Relaxed structures from a DFT study of interstitial O near the interface of monoclinic HfO2(001) on amorphous SiO2

They can include metastable forms and reference structures, such as a clean host or a free molecule. Learned potentials proposed many of the starting structures, and made any amorphous part.

A periodic cell (Hf100O357Si78, charge -1, net moment 1 μB), relaxed in HSE06:
535
Lattice="11.5873 11.5557 0 -11.3424 11.5557 0 0 0 26.6217" pbc="T T T"
O -0.96 1.865 0.111
O 0.532 4.093 0.086
O -3.528 8.836 0.098
O 7.992 8.944 0.135
O -8.021 11.299 0.089
O 3.441 11.307 0.069
O -0.826 13.384 0.132
O 0.713 15.621 0.085
O 3.009 20.191 0.092
O 1.149 6.729 0.2
O 2.873 8.608 0.16
O -4.246 18.006 0.161
O -5.271 15.569 0.299
O 6.306 15.689 0.324
O 1.315 18.312 0.254
O -1.682 16.872 0.441
O -1.829 5.313 0.53
O 0.59 9.317 0.527
O -8.574 13.824 0.527
O 2.94 13.843 0.522
O 0.722 20.881 0.518
O -3.884 11.815 0.624
Hf 5.682 11.323 0.692
Hf -5.771 11.4 0.667
O 7.567 11.775 0.692
O -6.037 7.016 0.769
Hf -1.47 9.044 0.978
Hf 3.634 18.32 0.969
Hf -1.349 20.581 0.97
Hf 3.37 6.712 1.131
Hf 0.782 2.232 1.242
Hf 0.929 13.792 1.238
Hf -3.697 16.175 1.185
Hf -3.695 4.486 1.271
O 5.265 6.766 1.434
Hf 9.252 12.342 1.412
Hf -2.247 12.422 1.428
Hf -6.665 14.708 1.403
Hf 4.866 14.727 1.396
Hf 0.099 5.586 1.602
Hf -9.058 10.093 1.555
Hf 2.419 10.106 1.574
Hf 0.229 17.145 1.59
O 3.431 4.756 1.748
Hf 6.882 7.867 1.654
Hf -4.655 7.988 1.663
O 5.807 9.608 1.817
O -10.146 11.87 1.795
O 1.331 11.875 1.788
O 8.447 14.241 1.821
O -3.051 14.303 1.802
O 3.759 16.441 1.775
O -5.622 9.724 1.883
O -0.841 7.366 2.01
O -0.73 18.911 2.013
O -1.349 10.726 2.402
O 10.129 10.685 2.409
O -5.891 12.984 2.371
O 5.619 13.017 2.395
O -3.717 6.181 2.468
O 0.873 3.78 2.577
O -8.181 8.352 2.574
O 3.262 8.385 2.636
O 1.037 15.333 2.56
O -3.537 17.664 2.644
O -2.855 8.689 2.716
O 8.606 8.661 2.718
O 3.912 10.98 2.743
O -0.513 13.316 2.749
O -0.642 1.739 2.751
O 1.717 6.3 2.782
O -7.619 10.95 2.8
O -5.1 15.609 2.811
O 6.443 15.582 2.84
O 1.816 17.823 2.817
O -1.147 5.131 3.244
O 3.668 14.397 3.232
O 1.24 9.752 3.282
O 8.315 12.138 3.314
O -3.206 12.154 3.296
O -7.8 14.388 3.308
O -0.976 16.691 3.259
O 1.369 21.287 3.277
O -5.57 7.584 3.494
Hf 2.613 4.589 3.708
Hf -1.98 6.992 3.711
O 6.081 7.674 3.67
Hf -6.628 9.343 3.745
Hf 4.89 9.315 3.73
Hf -11.123 11.55 3.662
Hf 0.333 11.565 3.654
Hf 7.27 13.84 3.692
Hf -4.202 13.908 3.656
Hf 2.749 16.166 3.693
Hf -1.862 18.525 3.733
Hf 4.11 12.597 4.031
Hf -2.803 10.33 4.085
Hf 8.673 10.297 4.092
Hf -7.36 12.583 4.054
Hf 1.89 19.482 4.133
Hf -0.614 3.348 4.171
Hf -5.147 5.693 4.18
Hf 1.776 7.949 4.155
Hf -0.482 14.918 4.163
Hf -5.027 17.269 4.19
O 4.298 5.452 4.441
O 6.658 10.153 4.411
O -9.408 12.331 4.433
O 2.069 12.341 4.411
O -2.613 3.058 4.516
O -4.811 10.047 4.451
O -2.487 14.618 4.513
O 4.447 16.947 4.487
O -0.24 7.57 4.566
O -0.107 19.119 4.579
O -0.924 10.56 5.047
O -5.471 12.886 5.039
O 1.301 3.625 5.124
O -3.248 5.942 5.125
O 10.555 10.553 5.059
O 5.991 12.886 5.056
O 1.434 15.193 5.112
O -7.819 8.248 5.163
O 3.655 8.245 5.18
O -3.107 17.494 5.199
O -0.317 1.471 5.345
O 4.382 10.712 5.335
O -0.183 13.022 5.34
O 2.042 6.077 5.408
O -2.514 8.394 5.371
O -7.081 10.715 5.358
O -4.74 15.343 5.377
O 6.727 15.346 5.398
O 2.191 17.631 5.418
O -2.39 19.955 5.374
O 1.365 8.982 5.929
O -3.18 11.3 5.928
O 8.292 11.282 5.945
O -7.743 13.562 5.941
O 3.725 13.6 5.908
O 1.492 20.526 5.928
O -0.968 4.389 5.968
O -0.838 15.929 5.979
O 5.95 6.536 6.113
O -5.508 6.599 6.056
Hf 1.595 1.734 6.292
Hf -2.984 4.064 6.35
Hf -0.615 8.629 6.337
Hf -5.176 10.971 6.291
Hf 6.289 10.976 6.283
Hf 1.725 13.296 6.278
Hf -2.863 15.624 6.348
Hf -0.487 20.18 6.339
Hf 3.923 6.363 6.369
Hf 4.052 17.916 6.374
Hf -8.356 9.654 6.747
Hf 3.122 9.661 6.741
Hf -1.436 11.981 6.71
Hf 10.029 11.974 6.715
Hf -6.02 14.306 6.71
Hf 5.443 14.312 6.719
Hf 0.772 5.068 6.792
Hf -3.764 7.355 6.79
Hf 0.899 16.622 6.79
Hf -3.644 18.9 6.797
O 2.142 11.448 7.043
O 4.325 4.511 7.111
O -4.75 9.129 7.102
O 6.688 9.116 7.07
O -9.334 11.437 7.051
O -2.373 13.792 7.135
O 9.09 13.794 7.134
O 4.489 16.092 7.145
O -0.154 6.862 7.237
O -0.028 18.412 7.242
O -0.585 10.283 7.646
O 1.647 3.356 7.726
O -5.13 12.606 7.663
O 6.336 12.61 7.665
O 1.777 14.912 7.718
O -0.462 21.834 7.655
O -2.892 5.662 7.777
O -7.461 7.96 7.771
O 4 7.96 7.774
O -2.766 17.206 7.809
O -6.677 10.523 7.936
O 4.785 10.528 7.928
O 0.23 12.848 7.95
O 0.107 1.291 7.956
O 2.447 5.923 8.037
O -2.111 8.2 8.031
O -4.326 15.185 7.989
O 7.147 15.186 8
O 2.575 17.476 8.042
O -1.99 19.751 8.029
O 2.015 9.307 8.509
O -2.513 11.641 8.521
O 8.963 11.648 8.531
O 4.407 13.991 8.543
O 2.136 20.857 8.514
O -0.31 4.713 8.627
O -7.045 13.996 8.552
O -0.178 16.268 8.631
O -4.796 7.04 8.683
O 6.683 7.051 8.701
Hf -5.795 8.811 8.937
Hf 5.668 8.811 8.929
Hf -10.373 11.112 8.877
Hf 1.093 11.114 8.869
Hf -3.431 13.431 8.895
Hf 8.038 13.43 8.902
Hf 3.322 4.205 8.963
Hf 3.447 15.765 8.969
Hf -1.232 6.518 9.065
Hf -1.109 18.07 9.065
Hf -6.636 12.155 9.284
Hf 4.83 12.155 9.282
Hf 0.162 2.896 9.376
Hf -4.363 5.211 9.436
Hf 2.492 7.558 9.447
Hf -2.084 9.837 9.355
Hf 9.384 9.832 9.354
Hf 0.284 14.45 9.37
Hf -4.237 16.767 9.438
Hf 2.617 19.111 9.452
O -4.071 9.542 9.727
O 7.391 9.561 9.706
O -8.634 11.818 9.668
O 2.832 11.817 9.665
O -6.25 16.464 9.844
O -1.826 2.446 9.874
O 0.528 7.11 9.92
O -1.704 13.998 9.869
O 5.22 16.452 9.862
O 0.655 18.662 9.924
O -0.206 10.136 10.202
O -0.081 21.688 10.209
O 2.023 3.18 10.311
O -4.752 12.4 10.255
O 6.713 12.401 10.256
O 2.146 14.736 10.307
O -2.502 5.386 10.408
O -7.036 7.739 10.393
O 4.425 7.743 10.389
O -2.379 16.949 10.425
O -6.323 10.23 10.515
O 5.139 10.231 10.507
O 0.591 12.549 10.548
O -4.004 14.851 10.528
O 7.462 14.851 10.535
O 0.466 0.993 10.552
O 2.829 5.601 10.631
O 2.959 17.157 10.634
O -1.77 7.918 10.728
O -1.647 19.482 10.719
O 2.111 8.836 11.107
O 8.972 10.946 11.141
O -2.494 10.954 11.138
O -7.022 13.171 11.073
O 4.443 13.177 11.068
O 2.238 20.393 11.108
O -0.211 3.871 11.259
O -0.087 15.42 11.255
O -4.75 6.121 11.516
Hf -9.019 12.765 11.526
Hf 2.447 12.765 11.521
O -4.632 17.667 11.513
Hf -2.246 3.629 11.588
Hf 4.707 5.927 11.613
Hf -4.401 10.459 11.6
Hf 7.063 10.457 11.592
Hf -2.122 15.18 11.585
Hf 4.834 17.482 11.622
Hf 0.116 8.254 11.705
Hf 0.244 19.812 11.702
Hf -0.708 11.534 11.828
Hf 10.756 11.531 11.832
Hf -5.211 13.756 11.789
Hf 6.254 13.756 11.792
Hf -7.609 9.466 11.898
Hf 3.854 9.466 11.891
Hf 1.557 4.591 12.028
Hf 1.682 16.145 12.02
O 7.515 8.746 12.346
O -8.442 11.139 12.347
O 3.022 11.14 12.344
Hf -3.054 7.029 12.376
O -3.937 8.759 12.37
Hf -2.928 18.578 12.359
O -6.335 15.411 12.48
O 5.134 15.413 12.489
O 1.46 6.875 12.571
O 1.588 18.433 12.57
O -0.449 9.839 12.709
O -0.324 21.393 12.714
O 2.541 2.889 12.849
O -1.71 13.203 12.801
O 9.757 13.202 12.8
O 2.665 14.444 12.843
O -4.141 12.227 12.88
O 7.325 12.226 12.877
O -7.457 7.708 13
O 4.006 7.708 12.991
O -3.731 14.626 13.039
O 7.737 14.625 13.043
O -2.112 4.94 13.096
O -6.006 10.506 13.087
O 5.457 10.506 13.081
O -1.989 16.487 13.092
O -0.856 18.619 13.147
O -0.986 7.071 13.175
O -10.654 12.205 13.156
O 0.804 12.204 13.158
O 3.288 5.39 13.262
O 3.411 16.944 13.266
Si -7.343 14.663 13.536
Si 4.119 14.662 13.537
Si 2.719 6.881 13.579
O -6.562 13.156 13.602
O 4.901 13.155 13.597
Si -3.099 13.261 13.645
Si 8.368 13.257 13.644
O 0.604 16.332 13.642
Si 2.841 18.435 13.584
O 0.476 4.782 13.654
Si -0.874 5.585 13.936
Si -0.746 17.138 13.916
Si -6.311 11.608 14.232
Si 5.15 11.607 14.226
O 1.601 9.817 14.264
O -3.264 18.481 14.343
O 1.725 21.37 14.267
O -3.425 6.919 14.352
Si -10.646 11.27 14.463
Si 0.812 11.269 14.465
O -7.437 15.081 15.048
O 2.315 7.402 15.059
O -0.687 10.994 15.072
O 10.781 11.007 15.064
O -7.545 11.053 15.072
O 3.915 11.056 15.067
O 4.015 15.067 15.052
O 2.428 18.953 15.064
O -3.155 13.239 15.269
O 8.313 13.233 15.268
O -5.213 11.804 15.388
O 6.249 11.805 15.381
O -1.044 5.399 15.54
Si 1.62 8.791 15.528
O -0.906 16.958 15.515
Si 1.737 20.344 15.532
O -2.496 9.063 15.574
O 8.964 9.09 15.563
O -9.838 11.949 15.716
O 1.621 11.952 15.716
Si -3.278 7.637 15.766
Si -3.121 19.199 15.758
O 0.077 8.621 15.945
O 0.191 20.187 15.949
Si -1.11 9.737 16.015
Si -0.99 21.31 16.009
Si -4.459 12.939 16.236
Si 7.005 12.938 16.23
Si -8.571 11.116 16.297
Si 2.891 11.122 16.294
O 6.76 7.841 16.393
O -4.732 7.883 16.404
O 6.117 14.294 16.439
O -5.354 14.289 16.452
Si -6.746 15.135 16.49
Si 4.723 15.136 16.486
O -9.011 9.587 16.675
O 2.451 9.595 16.674
O 4.759 5.154 16.792
O 4.879 16.714 16.776
O -2.529 6.816 16.975
O -2.331 18.413 16.966
Si -1.261 5.83 17.078
Si -1.086 17.393 17.052
O -1.223 10.271 17.518
O 10.241 10.298 17.509
O -7.836 14.514 17.494
O 3.648 14.52 17.509
O 0.036 6.619 17.629
O 4.54 7.718 17.589
O -7.941 11.868 17.565
O 3.529 11.875 17.559
O 0.25 18.131 17.59
O -6.908 7.701 17.672
O -4.131 12.32 17.691
O 7.321 12.319 17.688
Si -5.398 8.309 17.795
Si 6.057 8.299 17.754
Si 4.122 6.175 17.883
O -5.159 9.893 17.912
O 6.319 9.881 17.86
Si 4.303 17.697 17.933
O 2.531 6.042 17.992
O -1.304 16.181 18.144
O 2.723 17.546 18.127
O -1.457 4.633 18.197
Si -8.279 13.239 18.363
Si 3.2 13.242 18.368
O 1.491 1.697 18.692
Si -4.427 11.083 18.725
Si 7.029 11.064 18.701
O 1.628 13.261 18.696
Si 1.156 6.38 18.754
Si 1.304 17.914 18.784
Si -1.393 10.563 19.08
Si 10.062 10.57 19.074
O -4.82 7.662 19.178
O 6.588 7.653 19.153
O 4.79 5.717 19.273
O 5.078 17.195 19.256
O -2.989 10.683 19.374
O 8.464 10.675 19.361
O -0.589 11.91 19.432
O 10.856 11.92 19.444
Si -0.652 15.902 19.631
Si -0.755 4.358 19.665
O 0.658 5.154 19.681
O 1.334 7.697 19.652
O -7.372 13.288 19.678
O 4.107 13.279 19.684
O 0.75 16.713 19.709
O 1.442 19.25 19.661
Si 0.381 1.453 19.848
Si 0.511 13.009 19.843
O -0.708 9.375 19.948
O -5.493 11.419 19.885
O 5.945 11.372 19.855
O -0.593 20.934 19.931
O -0.449 2.818 19.995
Si 6.039 6.404 20.021
O -0.332 14.368 19.979
Si -5.338 6.405 20.051
O -4.111 16.892 20.176
O -4.1 5.422 20.316
Si 0.74 8.906 20.517
O -9.642 10.111 20.459
O 1.831 10.113 20.46
Si 0.847 20.465 20.515
Si 4.953 12.337 20.676
Si -6.523 12.365 20.684
O -1.639 16.402 20.803
O -1.672 4.865 20.9
O -10.159 12.542 21.195
O 1.311 12.545 21.194
Si -3.108 16.587 21.409
Si -3.134 5 21.54
O -6.016 6.796 21.478
O 5.443 6.822 21.473
O 3.811 11.547 21.547
O -7.658 11.55 21.54
O -5.536 13.321 21.51
O 5.98 13.264 21.49
Si -9.259 11.23 21.583
Si 2.209 11.232 21.584
O 5.379 15.728 22.02
O 0.578 8.471 22.07
O 7.899 15.132 22.142
O -3.644 15.211 22.132
O -6.181 15.78 22.051
O 0.667 20.043 22.07
Si 6.403 14.526 22.38
Si -5.131 14.595 22.392
O -3.144 17.895 22.378
Si 5.055 5.744 22.619
Si 5.168 17.236 22.58
O -3.164 6.186 22.666
O -9.724 10.603 23.021
O 1.737 10.609 23.023
O 3.681 17.335 23.139
O 3.603 5.939 23.237
Si 0.771 9.336 23.424
Si 0.88 20.899 23.424
O -5.233 17.432 23.831
Si -3.829 18.209 23.834
O -5.445 5.856 23.853
O -0.67 9.819 23.943
O -5.295 14.025 23.908
O 6.24 13.955 23.895
Si -4.049 6.618 23.972
O -0.542 21.413 23.961
O -4.32 8.182 24.226
O 7.251 8.186 24.249
O -1.19 12.26 24.339
O 10.271 12.302 24.334
O -0.137 3.002 24.43
O 1.748 4.783 24.444
O 1.975 15.954 24.386
O -3.166 10.417 24.485
O 8.306 10.47 24.503
O -0.177 14.58 24.465
O 1.364 8.43 24.62
O -7.843 12.998 24.58
O 3.69 12.995 24.596
Si 3.408 16.641 24.59
O 1.464 19.971 24.607
Si 3.275 5.23 24.666
O -0.747 5.494 24.773
Si -1.639 10.768 24.8
Si 9.833 10.811 24.813
O -0.304 17.178 24.799
Si 5.003 13.94 24.92
Si -6.55 13.979 24.907
O -7.2 15.442 24.935
O -2.838 17.479 24.853
O 4.423 15.433 24.96
Si 0.371 4.387 25.099
Si 0.563 15.877 25.093
Si -0.343 1.635 25.22
Si -0.252 13.185 25.227
O -3.299 6.04 25.286
Si -4.173 9.419 25.281
Si 7.337 9.431 25.3
O -5.507 10.196 25.697
O 5.97 10.178 25.69
O -10.213 12.605 25.692
O 1.27 12.677 25.663
O 3.53 17.702 25.738
Si -1.515 17.78 25.69
Si -1.769 6.226 25.78
O 3.555 6.206 25.863
O -1.318 7.731 26.014
Si -8.575 12.632 25.984
Si 2.906 12.655 25.977
O -1.174 19.307 25.997
Si 1.384 8.222 26.218
Si 1.503 19.779 26.206
O -1.482 10.756 26.41
O 10.006 10.808 26.429
O -6.182 13.314 26.358
O 5.377 13.338 26.39
